First-principles data

bare Mo(110) versus amorphous SiO2 with 4.1 OH per nm², initial uptake of MoCl5 after the inhibitor 3-hexyne (100 Pa; a full layer wherever it stays), precursor at 10 Pa | transition-state theory on r²SCAN+rVV10 (no better than guessing on published processes) (remark: this method missed its lab check on sticking probabilities; first steps on ideal surfaces, not a film's selectivity; one patch of a glass that a learned potential made; the slab has a lower form; this approach missed its lab check on selectivity; uptake on Mo(110) is rough; uptake on SiO2 may be too low) | log10 of the uptake rate on Mo(110) over that on SiO2 (250 °C): 1.0